PBEsol ΔSCF on r²SCAN+rVV10 geometries predicts that a surface W atom (bonded to H and 10 W, and to Si of the adsorbate; level with the adsorbate-free surface's top heavy atom) beside reacted SiH2Cl2 (split into SiH2 (on W) and 2 × Cl (on W)) on bare W(110) (coverage 0.88 per nm²) (remark: its lab check passed, but had no case like this; other products may be lower) has a W 4f7/2 binding energy (referenced to the Fermi level, calibrated to one measured line) of 31.11 eV and a ΔBE(W 4f7/2) vs. the substrate peak of -0.28 eV.